Simulation summary

With HSE06, we obtain for Co substituting for Cu in chalcopyrite GaCuS₂ (I4̄2d, tetragonal) a transition level above valence band (+1/0) of 1.12 eV and a transition level below conduction band (+1/0) of 1.02 eV.
With r2SCAN+rVV10, we obtain for the (100) facet of tetragonal MgTe (P4₂/mnm, tetragonal) (Mg-terminated, with Te beneath) a surface energy of 0.34 J/m².
With r2SCAN with HSE06 band edges, we obtain for interstitial O in Ba3SrO4 (Cmmm) (remark: further charges may be stable) a transition level above valence band (0/-2) of 2.07 eV and a transition level below conduction band (0/-2) of 1.33 eV.
With r2SCAN with HSE06 band edges, we obtain for Cl on S's site in Rb2Ag4S3 (C2/m) (site 4i at 0.36 0 0.46, in the growth that favours it most) a formation energy with Fermi level in mid gap of 1.06 eV.
With r2SCAN, we obtain for Al and Mn on each other's sites in phi-Al₁₀Mn₃ (charge: 0) an energy to exchange two nearby atoms of 1.06 eV.
Calculations on the (101̄1) facet of delafossite RhPdO₂ (terminated by half a layer of Rh, with O beneath) with r2SCAN yield a surface energy of 1.62 J/m².
With r2SCAN with HSE06 band edges, we obtain for Li substituting for Zn in pyroxene ZnCaGe₂O₆ (remark: further charges may be stable) a unpaired electrons (charge 0) of 1 and a unpaired electrons (charge -1) of 0.00.
With HSE06, we obtain for the (001) facet of monoclinic SO₃ (P2₁/c, monoclinic) (O-terminated, with O and SO beneath, from the bulk band edges) an electron affinity of 3.10 eV.
Calculations on the (100) facet of tetragonal Ti₃ZrPb₄O₁₂ (I4mm, tetragonal) (ZrTi₃O₈-terminated, with Pb₄O₄ beneath, from the bulk band edges) with r2SCAN yield an ionization potential of 5.61 eV.
Calculations on a Cr interstitial defect in cubic Dy₂O₃ with r2SCAN with HSE06 band edges (remark: further charges may be stable) yield a zero phonon line (hole capture at charge +2) of 3.15 eV, a relaxation energy (hole capture at charge +2) of 1.59 eV, a mean phonon energy (hole capture at charge +2) of 46 meV, a lower bound on the Huang Rhys factor (hole capture at charge +2) of 34.5, a classical barrier to nonradiative capture (hole capture at charge +2) of 0.38 eV and an emission peak if radiative (hole capture at charge +2) of 1.56 eV.
With r2SCAN with HSE06 band edges, we obtain for Al on the La site in orthorhombic AlLaO₃ (Cmcm, orthorhombic) (crystallographic site 8e, x/a = 0.33, y/b = 0, z/c = 0) an emission width at 300 K (electron capture at charge +1) of 0.72 eV.
Calculations on the (101̄0) facet of hexagonal BiAgSr (P6₃/mmc, hexagonal) (terminated by Ag (out of AgBi), with Bi (out of AgBi) and 2 Sr beneath) with r2SCAN+rVV10 yield an outer atoms move out from slab middle (Ag) of -0.30 Å.